When the (110) surface of ordered MgS0.5Te0.5 (#122) (10.7 Å thick film) is calculated with r2SCAN, the surface energy γ is 0.50 J m⁻².
We ran PBEsol on CuPd8Ge2 (#71) and found that its B_0 is 182 GPa.
We ran optB88-vdW on the (100) surface of CrInO3 (#62) (10.7 Å thick film) (remark: not the ground state; doubtful: it includes the strain energy of another functional's geometry) and found that its surface energy γ is 1.72 J m⁻².
When the (100) surface of Al3Co (#136) (6.2 Å thick film) is calculated with r2SCAN, the work function Φ is 4.32 eV.
When Zn3TlInSe6 (R3) is calculated with BEEF-vdW, the E_f is -0.53 eV/atom.
When P substituting for O (4-fold site) in LuTaO4 (P2/c) (1 in 16) is calculated with PBEsol, the calculated width of the largest electronic gap close to E_F is 1.879 eV and the calculated HOMO-LUMO gap is 0.411 eV.
We ran HSE06 on a Rb-on-Ba substitution in RuScBa2O6 (#225) (sublattice concentration 1/6) (remark: not the ground state) and found that its energy of substitution is 5.19 eV.
We ran LDA on a Mg-on-Ni substitution (site 1 of 2) in α-MoNiO4 (sublattice concentration 1/4) and found that its calculated width of the largest electronic gap close to E_F is 0.695 eV and its calculated HOMO-LUMO gap is 0.695 eV. When undoped MoNiO4 (C2/m) is measured, the optical gap is 2.81 eV (powder, UV-Vis diffuse reflectance).